Calculated properties

## MoF3(ads) → MoF2(ads) + F(ads) on the Mo(111) surface
rev-vdW-DF2 results
Mo-F separation at the saddle point for the dissociating bond: 3.01 Å
imaginary frequency of the transition state (magnitude, rigid slab): 54 cm^-1
net adsorbate charge at the transition state from Bader analysis: -1.42 e
ΔZPE‡ (forward): -0.01 eV

## otherwise H-terminated Ge(001)-(2×1), reaction SiH2Cl2(g) → SiHCl2* + H* (dissociative adsorption) at the two atoms of one dimer (bare Ge and bare Ge), in-plane supercell area 2.56 nm²
rev-vdW-DF2//r2SCAN+rVV10 results
remark: not checked against measurements
adsorption energy before reaction, E(adsorbed) − E(separated): -0.40 eV
energy of reaction, from isolated reactants to product: -1.41 eV